Computed values

orthorhombic silicon tetraiodide (SiI4) (#60) was studied in r2SCAN, where its G equals 2 GPa and its elastic modulus equals 4 GPa. cubic Hg4 Po3 Te1 (#215) was studied in r2SCAN+rVV10, where its volume per atom equals 37.2 Å^3/atom. monoclinic Fe2 Pd1 S4 (#13) was studied in r2SCAN+rVV10, where its volume per atom equals 20.9 Å^3/atom. LiOsO3 (R-3) was studied in r2SCAN, where its volume per atom equals 10.8 Å^3/atom. Within r2SCAN, monoclinic antimony pentoxide (Sb2O5) (#15) is found to have a density ρ of 6.65 g cm⁻³, an energy above the lowest-energy combination of other phases of -127 meV atom⁻¹ and a cohesive energy of the solid of 4.17 eV per atom. In experiments on it, the density is 6.7 g/cm³ and the cohesive energy is 4.2 eV per atom. Within PBEsol, the (111) surface of NiPd2Cd (P4/mmm) is found to have a surface energy per unit area of 1.39 J/m2. Within r2SCAN, orthorhombic Ir7 Re2 Ru3 (#38) is found to have a calculated E_gap of 0.00 eV. Within r2SCAN, trigonal VSi3C3H2S2 (#156) is found to have a volume per atom of 12.6 Å^3/atom. Within r2SCAN+rVV10, by a search for non-collinear orders, monoclinic Fe1 In2 Te4 (#8) is found to have a M_tot (noncollinear) of 0.22 μB per formula unit. monoclinic aluminum orthoborate (AlBO3) (#14) was studied in HSE06, where its calculated Eg^dir equals 8.32 eV. tetragonal Ge1 Mg4 Ni2 O8 (#139) was studied in r2SCAN, where its largest atomic magnetic moment equals 1.57 Bohr magnetons, its volume magnetization μ0M equals 0.00 T and its min(E_non-FM) − EFM equals -179 meV per magnetic atom. monoclinic silver antimonate (AgSbO3) (#12) was studied in r2SCANh, where its ΔHf equals -1.14 eV per atom. RuSi2O7 (P1) was studied in r2SCAN+rVV10, where its calculated Eg^dir equals 0.49 eV. Within r2SCAN+U+rVV10, CoSnF7 (P-1) is found to have a volume per atom of 11.8 Å^3/atom. Within r2SCAN, orthorhombic Co2 H1 Mn1 O6 (#31) is found to have a density ρ of 5.58 g cm⁻³ and an energy above the lowest-energy combination of other phases of 22 meV atom⁻¹. tetragonal O5 Ta1 V1 (#85) was studied in r2SCAN, where its bulk modulus K equals 53 GPa. Within r2SCAN, Mg5Fe3H20 (I-4) is found to have a bulk modulus K of 62 GPa. CoPt2Te4 (P-3m1) was studied in r2SCAN+rVV10, where its volume per atom equals 22.9 Å^3/atom. monoclinic Hf1 O5 V2 (#14) was studied in r2SCAN+U+rVV10 (remark: the magnetic order is undecided), where its largest atomic magnetic moment equals 1.45 Bohr magnetons, its volume magnetization μ0M equals 0.00 T and its min(E_non-FM) − EFM equals -14 meV per magnetic atom. Within r2SCAN, orthorhombic Ir1 Sn1 Zr2 (#38) is found to have a volume per atom of 20.9 Å^3/atom. Within r2SCAN, a (3-2-12)-oriented surface of rhombohedral Al3 O7 V1 (#146) (remark: may be polar) is found to have a surface energy per unit area of 1.35 J/m2. Within r2SCAN, Nb3Mn20C6 (Fm-3m) is found to have a ΔHf of 0.04 eV per atom. rhombohedral Fe1 Mo1 (#166) was studied in r2SCAN, where its volume per atom equals 13.5 Å^3/atom. Within r2SCAN, rhombohedral Co2 Sn3 Te3 (#148) is found to have a magnetization M of 0.00 μB/atom.